Computed values

We ran TASK on a Si vacancy defect near the (111) Si/SiO₂ interface (depth 0.9 Å in Si (interface 1), 1 O + 3 Si coordination) (remark: one site in one model; one charge is only metastable; includes a wider rearrangement of the stack; the carrier is trapped on other atoms nearby; its rebonding leaves an atom further out short of a bond; the same calculation in HSE06 missed its lab check) and found that its energy of the -1/-2 charge transition level above the valence-band maximum of silicon is 1.39 eV.